{"formula": "Ti₂SiCrC₄", "sg": "P3m1", "case": "same cell size and shape as Ti₂SiMoC₄", "xc": "v2-sregTM", "density of states N(E) averaged over approximately EF ± 0.2 eV [states/eV per atom]": 0.188, "spin polarization near the Fermi level [%]": -4.46, "largest local magnetic moment (spin contribution) [μ_B]": 1.971}
{"formula": "ordered Ga₀.₆₂₅Al₀.₃₇₅As", "sg": "R3m", "case": "uniaxial strain ∥ [112̄0]: +1%", "xc": "HSE06", "computed energy band gap [eV]": 1.57}
{"formula": "CsUO₃Br", "sg": "P2₁/m", "case": "uniaxial strain ∥ [010]: +1%", "xc": "r²SCAN", "lattice constant a [Å]": 7.789, "b lattice parameter [Å]": 4.228, "lattice parameter c [Å]": 9.236, "mass density [g/cm³]": 5.635, "average nearest-neighbor distance ⟨dNN⟩ [Å]": 2.297, "shortest bond length from Br to its first coordination sphere [Å]": 3.092}
{"formula": "Fe₂Co₃Ni₂", "sg": "R3m", "xc": "r²SCAN", "atomic volume [Å^3/atom]": 11.0}
{"formula": "Ga5N2P2Sb", "sg": "I-4m2", "xc": "LDA", "computed energy band gap [eV]": 0.00}
{"formula": "Mg₂La₂Sb₂C", "sg": "I4/mmm", "xc": "r²SCAN", "E_form [eV per atom]": -0.84}
{"formula": "Pb₄MnSe₂Te₃", "sg": "I4mm", "case": "biaxially strained by +1.2% in the (001) plane", "xc": "HSE06", "remark": "not the ground state", "strain along the (001) plane normal [%]": -0.229}
{"formula": "GdAu₂Pb", "sg": "Fm3̄m", "xc": "PBEsol", "E_form [eV per atom]": -0.61}
{"formula": "Nb₂Co₄Al₃", "sg": "P3̄m1", "xc": "r²SCAN", "density of states N(E) averaged over approximately EF ± 0.2 eV [states/eV per atom]": 0.433, "spin polarization near the Fermi level [%]": 26.83, "shear modulus (VRH average) [GPa]": 85.69, "Young's modulus (Voigt–Reuss–Hill average) [GPa]": 221.2, "c11 [GPa]": 309.9, "c12 [GPa]": 108.0}
{"formula": "TiP₄", "sg": "Cmmm", "xc": "r2SCAN+D3(BJ)", "E_form [eV per atom]": -0.41}
{"formula": "Pb₂CoWO₆", "sg": "C2/m", "xc": "WC", "remark": "doubtful: it includes the strain energy of another functional's geometry", "E_form [eV per atom]": -1.58}
{"formula": "AgAuCu₄", "sg": "C2/m", "case": "uniaxial strain ∥ [010]: -1.5%", "xc": "PBEsol", "density of states N(E) averaged over approximately EF ± 0.4 eV [states/eV per atom]": 0.282, "strain energy per atom [meV/atom]": 0.566, "σ (uniaxial, tension positive) [GPa]": -0.838}
{"formula": "Mg₄Au₃Sb", "sg": "I4/mmm", "xc": "PET-MAD-S 1.6 (machine-learned potential)", "remark": "doubtful: it relaxed to a cell whose proportions differ from the given one's by over 8%", "c44 [GPa]": 25.70, "Poisson's ratio from the Hill-averaged bulk and shear moduli": 0.405, "polycrystalline longitudinal elastic wave velocity vl [km s⁻¹]": 3.084, "shear sound speed (polycrystalline) [km s⁻¹]": 1.230, "Debye temperature from elastic wave velocities [K]": 155.4}
{"formula": "Hf₂MoMn₃", "sg": "R3̄m", "xc": "SCAN", "remark": "doubtful: it includes the strain energy of another functional's geometry", "E_form [eV per atom]": -0.15}
{"formula": "ordered Ta₀.₅Nb₀.₅NiSi", "sg": "Pmn2₁", "case": "at p = 12 GPa", "xc": "vdW-DF-cx", "density of states N(E) averaged over approximately EF ± 0.4 eV [states/eV per atom]": 0.564}
{"formula": "TiTa₂NiSi₄", "sg": "Pmm2", "xc": "r²SCAN", "remark": "doubtful: it relaxed to a cell whose proportions differ from the given one's by over 8%", "density of states N(E) averaged over approximately EF ± 0.2 eV [states/eV per atom]": 0.431}
{"formula": "ZnCuMo₂O₈", "sg": "P1̄", "xc": "MGGAC", "largest local magnetic moment (spin contribution) [μ_B]": 0.705}
{"formula": "Ga₆BAs₇", "sg": "R3m", "xc": "r²SCAN", "atomic volume [Å^3/atom]": 21.5}
{"formula": "Mn₂Au₄Zn₃", "sg": "C2/m", "xc": "PBEsol", "density of states N(E) averaged over approximately EF ± 0.2 eV [states/eV per atom]": 0.493, "spin polarization near the Fermi level [%]": -34.25, "largest local magnetic moment (spin contribution) [μ_B]": 3.837}
{"formula": "LuCo₂As₂", "sg": "I4/mmm", "xc": "SevenNet-l3i5 (machine-learned potential)", "shear modulus (VRH average) [GPa]": 30.78, "Young's modulus (Voigt–Reuss–Hill average) [GPa]": 85.74, "c11 [GPa]": 199.0, "c12 [GPa]": 85.80, "c13 [GPa]": 102.5, "c33 [GPa]": 226.2}
{"formula": "Cd3STe2", "sg": "Imm2", "xc": "EV93", "CBM effective mass [mₑ]": 0.13}
{"formula": "CO₂-III", "sg": "Cmce", "xc": "HSE06+D3", "computed direct band gap [eV]": 8.761, "hole effective mass (harmonic mean over directions) [mₑ]": 3.044}
{"formula": "TiTlBr₆", "sg": "R3̄", "xc": "optB88-vdW", "density of states N(E) averaged over approximately EF ± 0.2 eV [states/eV per atom]": 0.578}
{"formula": "MnRuRhGa", "sg": "R3m", "xc": "PBEsol", "net magnetic moment μ [μB/atom]": 0.00}
{"formula": "TiMoTaC₃", "sg": "C2/c", "xc": "PBEsol", "E_form [eV per atom]": -0.57}
{"formula": "Ag₂MnSiS₄", "sg": "I4̄2m", "case": "spin spiral, turn angle 120°", "xc": "PBEsol", "average nearest-neighbor distance ⟨dNN⟩ [Å]": 2.263}
{"formula": "ordered Ta₀.₂₅Nb₀.₇₅As₀.₂₅P₀.₇₅", "sg": "Cm", "case": "biaxially strained by -3% in the (001) plane", "xc": "r²SCAN", "atomic volume [Å^3/atom]": 15.7}
{"formula": "CdGa₄As₄Se", "sg": "R3m", "case": "uniaxial strain ∥ [112̄0]: +3%", "xc": "PBEsol", "strain energy per atom [meV/atom]": 5.692, "σ (uniaxial, tension positive) [GPa]": 2.617}
{"formula": "ordered Si₀.₅Sn₀.₅", "sg": "P3̄m1", "case": "uniaxial strain ∥ [112̄0]: +1%", "xc": "SG4", "strain energy per atom [meV/atom]": 0.816, "σ (uniaxial, tension positive) [GPa]": 0.976}
{"formula": "ordered In₀.₂Al₀.₈As₀.₈Sb₀.₂", "sg": "I4̄m2", "xc": "r²SCAN", "atomic volume [Å^3/atom]": 25.2}
{"formula": "ordered In₀.₃₇₅Ga₀.₆₂₅As₀.₈₇₅Sb₀.₁₂₅", "sg": "Pm", "xc": "r²SCAN", "E_form [eV per atom]": -0.35}
{"formula": "MoGaOF₂", "sg": "P4/mmm", "xc": "r²SCAN", "density of states N(E) averaged over approximately EF ± 0.2 eV [states/eV per atom]": 0.541, "spin polarization near the Fermi level [%]": -41.73}